Computed values

We ran r²SCAN on the (11-20) surface of InGaPSb in P3m1 (8.4 Å film) and found that its avg. NN distance rNN is 2.493 Å, its film thickness measured between the outermost atomic centers is 7.602 Å and its shortest interatomic distance is 2.345 Å.

When a neutral Be vacancy (site 2 of 3) in Be12Pd in I4/mmm (52-atom cell) is calculated with HSEsol, the near-Fermi-level density of states (DOS, window half-width ≈ 0.4 eV) is 0.127 states/eV per atom.

When a (101̄0) slab of Ca₂Pd₆Ge₃ in P6̄2m, No. 189 (6.3 Å thick) is calculated with SOGGA (remark: doubtful: it includes the strain energy of another functional's geometry), the specific surface energy is 1.12 J/m².

When Zr3Ru2Si4 in C2/m is calculated with r²SCAN, the E_form is -0.88 eV atom⁻¹.

We ran r²SCAN on a (101̄0) slab of MgSc₄PtCu₂ in R3̄m, No. 166 (5.4 Å thick) and found that its near-Fermi-level density of states (DOS, window half-width ≈ 0.2 eV) is 0.904 states/eV per atom.

We ran r2SCAN+SOC on a neutral Mo-on-W antisite (next to 8 W) in TaW5Mo2 in I4/mmm (32-atom cell) and found that its near-Fermi-level density of states (DOS, window half-width ≈ 0.4 eV) is 0.401 states/eV per atom.

We ran r²SCAN on In3GaSb4 in Pmm2 and found that its a-axis lattice constant is 4.571 Å, its lattice parameter b is 9.136 Å and its c-axis length is 6.433 Å.

We ran vdW-DF2 on a 2D slab of InGaSSe₂ in R3m, No. 160 (3 monolayers) and found that its cleavage energy Ecl is 0.28 J/m².

When a 2D slab of Ge₂AlTaO₆ in R3, No. 146 (1-layer-thick film) is calculated with HSE, the calculated electronic band gap is 3.92 eV.

When a (110) slab of Rh₂CoAl in Fm3̄m, No. 225 (8.3 Å thick) is calculated with HSE (remark: doubtful), the spin polarization P close to the Fermi level is -42.61 %.

We ran optB88-vdW on a neutral O vacancy in Sr2OPo in P4/nmm (32-atom cell) and found that its total spin magnetic moment of the cell is 0.000 Bohr magnetons and its maximum site-projected spin moment is 0.000 Bohr magnetons.

We ran GGA-PBEsol on Ta₃VMn₄Co₈ in Pm3̄m, No. 221 and found that its volume per atom is 12.4 Å^3/atom.

When a (100) slab of IrSi in P2₁/c, No. 14 (8.4 Å thick) is calculated with HSE, the calculated electronic band gap is 0.00 eV.

We ran HSE on Mg₂BiN in R3̄m, No. 166 and found that its calculated electronic band gap is 0.00 eV.

We ran DD-r2SCANH on hexagonal perovskite BaNiO₃ and found that its calculated maximum gap around the Fermi energy is 3.729 eV and its calculated highest occupied to lowest unoccupied eigenvalue gap is 3.729 eV.

When a neutral Cu vacancy (V(Cu)) (4-fold site) in Sr₂Cu₆As₅ in I4/mmm, No. 139 (26 atoms per supercell, pure elements as reference) is calculated with r2SCAN+SOC (remark: doubtful: it includes the strain energy of another functional's geometry), the defect formation energy is -0.09 eV.